bare Ru(0001) surface, reaction [C6H17N2Si]* + MoO2Cl2 → Cl* + [C6H17N2Si]MoO2Cl* at a full inhibitor layer of bis(dimethylamino)dimethylsilane (bound by SiMe2(NMe2)2 → SiC6H17N2* + ½ H2; 1.9 per nm²), surface cell area 1.57 nm²; optB88-vdW//r2SCAN+rVV10 (remark: not checked against measurements); reaction energy (from the separated reactants to the adsorbed products) -0.88 eV